First-principles data

We ran Eliashberg theory (on r2SCAN's linear response, with PBEsol's spin-orbit correction) on Ge3Te4 (R-3m) (spin-orbit: if heavy) and found that its clean-limit coherence length (r2SCAN, with any SOC correction) is 59 nm, its spread of the SC gap Δ(k) over the FS (r2SCAN, incl. any SOC correction) is 23 % and its λ⟨ω²⟩ (r2SCAN, with any SOC correction) is 99 meV².
When Ge2Li2Pt (R-3m) (spin-orbit: if heavy) is calculated with Eliashberg theory (on r2SCAN's linear response, with PBEsol's spin-orbit correction), the clean-limit coherence length (r2SCAN, with any SOC correction) is 1629 nm and the λ⟨ω²⟩ (r2SCAN, with any SOC correction) is 141 meV².
We ran Eliashberg theory (on r2SCAN's linear response, with PBEsol's spin-orbit correction) on GeSiTe3 (P-31m) (spin-orbit: if heavy) and found that its clean-limit coherence length (r2SCAN, with any SOC correction) is 131 nm and its λ⟨ω²⟩ (r2SCAN, with any SOC correction) is 133 meV².
We ran Eliashberg theory (on r2SCAN's linear response, with PBEsol's spin-orbit correction) on Bi2Rh (Fm-3m) (spin-orbit: if heavy) and found that its clean-limit coherence length (r2SCAN, with any SOC correction) is 131 nm and its λ⟨ω²⟩ (r2SCAN, with any SOC correction) is 94 meV².
When MgSb2Zr5 (P-4m2) (spin-orbit: if heavy) is calculated with Eliashberg theory (on r2SCAN's linear response, with PBEsol's spin-orbit correction), the clean-limit coherence length (r2SCAN, with any SOC correction) is 103 nm, the spread of the SC gap Δ(k) over the FS (r2SCAN, incl. any SOC correction) is 46 % and the λ⟨ω²⟩ (r2SCAN, with any SOC correction) is 171 meV².
When Hg3Na (P6_3/mmc) (spin-orbit: if heavy) is calculated with Eliashberg theory (on r2SCAN's linear response, with PBEsol's spin-orbit correction), the clean-limit coherence length (r2SCAN, with any SOC correction) is 329 nm and the λ⟨ω²⟩ (r2SCAN, with any SOC correction) is 23 meV².
When C6MoScTi2W2 (R3m) (spin-orbit: if heavy) is calculated with Eliashberg theory (on r2SCAN's linear response, with PBEsol's spin-orbit correction), the clean-limit coherence length (r2SCAN, with any SOC correction) is 48 nm, the spread of the SC gap Δ(k) over the FS (r2SCAN, incl. any SOC correction) is 92 % and the λ⟨ω²⟩ (r2SCAN, with any SOC correction) is 1024 meV².
We ran Eliashberg theory (on r2SCAN's linear response, with PBEsol's spin-orbit correction) on Ba4MgO12Sb3 (Im-3m) (spin-orbit: if heavy) and found that its clean-limit coherence length (r2SCAN, with any SOC correction) is 31 nm, its spread of the SC gap Δ(k) over the FS (r2SCAN, incl. any SOC correction) is 7 % and its λ⟨ω²⟩ (r2SCAN, with any SOC correction) is 1264 meV².
We ran Eliashberg theory (on r2SCAN's linear response, with PBEsol's spin-orbit correction) on Cu3TeS2 (Imm2) (spin-orbit: if heavy) and found that its clean-limit coherence length (r2SCAN, with any SOC correction) is 157 nm, its spread of the SC gap Δ(k) over the FS (r2SCAN, incl. any SOC correction) is 29 % and its λ⟨ω²⟩ (r2SCAN, with any SOC correction) is 197 meV².
When TaNbTe6 (Amm2) (spin-orbit: if heavy) is calculated with Eliashberg theory (on r2SCAN's linear response, with PBEsol's spin-orbit correction), the clean-limit coherence length (r2SCAN, with any SOC correction) is 502 nm and the λ × mean-squared phonon energy is 94 meV².
When N5TaTi4 (R3m) is calculated with Eliashberg theory (on r2SCAN's linear response, with PBEsol's spin-orbit correction), the clean-limit coherence length (r2SCAN, with any SOC correction) is 76 nm, the λ⟨ω²⟩ (r2SCAN, with any SOC correction) is 1029 meV² and the logarithmic moment ω_log of the Eliashberg spectral function at the r2SCAN level, after any spin-orbit correction is 34.9 meV.
When CHfNNb (P4/mmm) (spin-orbit: if heavy) is calculated with Eliashberg theory (on r2SCAN's linear response, with PBEsol's spin-orbit correction), the clean-limit coherence length (r2SCAN, with any SOC correction) is 36 nm, the spread of the SC gap Δ(k) over the FS (r2SCAN, incl. any SOC correction) is 35 % and the λ⟨ω²⟩ (r2SCAN, with any SOC correction) is 1322 meV².